First-principles data

YCoSiN [P4/nmm]; r2SCAN; energy of formation: -1.2 eV/atom
C18H12ClCu2N4O2 [Ama2]; r²SCAN+rVV10; site moments (O): 0.05 μB
HfAgZn [P4/nmm]; r2SCAN; volume: 18 Å³/atom
RhGe2Te2Se2 [C2/m]; r²SCAN+rVV10; resistivity times mean free path along worst axis: 48.7 ×10⁻¹⁶ Ω m²
CdReO4Cl [C2/m]; r²SCAN shifted to the HSE06 gap; onset of direct absorption at 1 per μm: 4.51 eV; calculated onset above band gap: 0.16 eV; onset of direct absorption at 10 per μm: 5.56 eV; direct absorption at 589 nm: 0.00 per μm; efficiency of an ideal solar cell 0.5 μm thick by direct absorption: 0.0 %
V2WCr6 [R-3]; r2SCAN; electrons per atom (filled shells, V 3d): 3.9; band centre from the Fermi level (filled shells, V 3d): -1.38 eV; electrons per atom (filled shells, W 5d): 5.1; band centre from the Fermi level (filled shells, W 5d): -2.33 eV; electrons per atom (filled shells, Cr 3d): 5.1; band centre from the Fermi level (filled shells, Cr 3d): -1.87 eV
Sr2YMg9 [R-3m]; r2SCAN; permittivity at 633 nm (ε1): -8.1; permittivity at 633 nm (ε2): 14
Fr2LiPuBr6 [Fm-3m]; r²SCAN+rVV10; calculated band gap: 1.1 eV
Y2PdAu [P4/mmm]; r2SCAN; volume: 22 Å³/atom
In3Sn4Te8 [C2/m]; r²SCAN+rVV10; mean Bader basin volume (In): 22.4 Å³; mean Bader basin volume (Sn): 24.3 Å³; mean Bader basin volume (Te): 38.0 Å³
VNiB2 [Pnma]; r2SCAN; resistivity times mean free path along worst axis: 40.9 ×10⁻¹⁶ Ω m²
catamarcaite (Cu6GeWS8); r2SCAN; mean Bader basin volume (Cu): 13.5 Å³; mean Bader basin volume (Ge): 13.3 Å³; mean Bader basin volume (W): 13.6 Å³; mean Bader basin volume (S): 24.3 Å³
C16H20Cu2MgN2O22 [P-1]; r²SCAN+rVV10; electrons per atom (filled shells, N 2p): 1.8; band centre from the valence band top (filled shells, N 2p): -7.82 eV; electrons per atom (filled shells, H 1s): 0.4; band centre from the valence band top (filled shells, H 1s): -6.75 eV; electrons per atom (filled shells, Cu 3d): 9.2; band centre from the valence band top (filled shells, Cu 3d): -1.88 eV
BaRuSi [P4/nmm]; r2SCAN; plasma frequency: 1.74 eV; rms Fermi velocity: 2.66 ×10⁵ m/s; resistivity times mean free path: 45.7 ×10⁻¹⁶ Ω m²; lowest plasma frequency: 1.34 eV; highest plasma frequency: 1.92 eV; resistivity times mean free path along best axis: 39.3 ×10⁻¹⁶ Ω m²
Fr5Br4F [I4]; r²SCAN+rVV10; mean Bader basin volume (Fr): 45.1 Å³; mean Bader basin volume (Br): 47.5 Å³; mean Bader basin volume (F): 21.1 Å³
Sr3Ca2Au [Immm]; r2SCAN; nearest neighbours (Sr–Au): 3.03 Å; nearest neighbours (Sr–Ca): 3.98 Å